{"formula": "Ti4Mo2Mn7", "sg": "R-3m", "xc": "the RPA on the bulk modulus (on r2SCAN's orbitals)", "bulk modulus by the RPA [GPa]": 206}
{"formula": "(11-21)-oriented Cr₂NiIr₃ surface", "sg": "P-62m", "xc": "r²SCAN", "surface energy [J/m²]": 2.57}
{"formula": "KFeF4", "sg": "Pnma", "xc": "r2SCAN+U", "net moment [μB per atom]": 0.00}
{"formula": "Hf₂TaWTc₃Zn", "sg": "P4mm", "xc": "r²SCAN", "bulk modulus [GPa]": 209}